amorphous W50Ni38P12 by r2SCAN meta-GGA (remark: a learned potential made the glass) => mass per unit volume 14.52 g/cm³, mean number of nearest neighbours 12.2, mean bond length 2.670 angstrom, formation energy per atom (E_form) 0.0660 eV atom⁻¹
a-Si0.05Te0.33Se0.62 by r2SCAN+rVV10 (remark: a learned potential made the glass) => mass per unit volume 4.732 g/cm³, Young's modulus 15.7 GPa, mean number of nearest neighbours 2.18, mean bond length 2.508 angstrom, formation energy per atom (E_form) 0.0293 eV atom⁻¹